Calculated properties

GeBi2Te4, sheet, +3% biaxial strain in its plane; DFT-PBEsol (remark: doubtful); ionization energy: 5.44 eV
Al2C4Ti3V3 (space group #156), on the lattice of Ti3Ta3Al2C4; DFT-PBE; nearest-neighbor distance averaged over all atoms: 2.230 Å; ⟨d⟩ from the V site to its 3 NNs: 2.053 Å
AgLuPrZn (space group #99); DFT (r2SCAN) (remark: doubtful); net spin moment: 0.67 μB/atom
PtPdS4 (space group P21/c); rev-vdW-DF2; average volume per atom: 19.6 Å^3/atom